With LAK, we obtain for interstitial H in a heterostructure of amorphous HfO2 between TaN(001) electrodes carrying 4.8 extra O per square nanometre (d = 1.8 Å from the electrode's outermost plane, interface 1, 8.0×10¹³ cm^-2) (remark: one site in one model) an electron transfer to the electrode from the defect (QTAIM/Bader), number of electrons of -0.43 and a hydrogen Bader charge of -0.49 e.
Calculations on polar orthorhombic (Pca21) Hf0.5Zr0.5O2 with La on 12.5% of the cation sites, Si on 6.25% of the cation sites and compensating vacancies on 3.12% of the O sites (stress-free, one quasi-random Hf13Zr13La4Si2O62 cell, single domain, axis 1 the long one and 3 along the polarization as counted from fluorite) with r2SCAN meta-GGA (remark: not checked against measurements; the polar phase is strongly distorted) yield a C44 of 57 GPa, a C55 of 47 GPa and a C66 of 53 GPa.
Calculations on the reactant complex of the gas-phase ligand exchange Pt(MeCp)(CH3)3 + AlH(CH3)2 → PtH(MeCp)(CH3)2 + Al(CH3)3 (total electron spin 0) with ωB97X-D3(BJ) yield a scissile Pt–C bond distance of 2.03 Å, a Mayer bond index of the Pt-C bond that the reaction cleaves of 1.00, a scissile Al–H bond distance of 1.68 Å, a Mayer bond index of the Al-H bond that the reaction cleaves of 0.46, a Pt-H bond distance (bond that forms during the reaction) of 1.71 Å and a MBO of the Pt–H bond that forms in the reaction of 0.43.
Calculations on gaseous SiF3(OAc) (name: (acetato)trifluorosilane) with ωB97X-D3(BJ) yield a Hirshfeld charge on Si of 0.66 e, a Hirshfeld atomic charge of each F of -0.17 e and a Hirshfeld charge on the acetato ligand of -0.14 e.